DFT results

CaLa2SiN (P4/mmm) | HSE | bulk modulus: 75 GPa